Computed values

HfCr3Cu2Se8 in R-3m
functional: DFT-r2SCAN
V/N: 20.9 Å³ per atom

IrCaSb in Pnma
functional: DFT-r2SCAN
V/N: 21.6 Å³ per atom

CuNiPtS4 in Imma
functional: DFT-r2SCAN
V/N: 16.7 Å³ per atom

HfCe3Rb3S8 in R-3m
functional: r²SCAN+rVV10
V/N: 30.1 Å³ per atom

CoLi2Na2TeO6 in C2
functional: r²SCAN+U
V/N: 10.5 Å³ per atom

Cs5PTe in P4/mmm
functional: r²SCAN+rVV10
V/N: 46.2 Å³ per atom

Ni14NbSb in P4/mmm
functional: DFT-r2SCAN
V/N: 11.4 Å³ per atom

ZnY5Si2 in I4/mcm
functional: DFT-r2SCAN
V/N: 25.0 Å³ per atom

AuPbRbS2 in Cmme
functional: r²SCAN+rVV10
V/N: 29.9 Å³ per atom

CdRbBrCl2 in P4/mmm
functional: r²SCAN+rVV10
V/N: 29.3 Å³ per atom

Al6Mn2Hf3 in Pmmn
functional: DFT-r2SCAN
V/N: 16.7 Å³ per atom

Pd5Mg2Sb in Pbam
functional: DFT-r2SCAN
V/N: 15.9 Å³ per atom

Zr9HfMg2 in P4/mmm
functional: DFT-r2SCAN
V/N: 22.8 Å³ per atom

Cu3Mg9Sr in C2/m
functional: DFT-r2SCAN
V/N: 20.7 Å³ per atom

CoMgAs2O7 in P21/c
functional: r²SCAN+U
V/N: 12.2 Å³ per atom

Ca6As2N in P21/c
functional: r²SCAN+rVV10
V/N: 26.1 Å³ per atom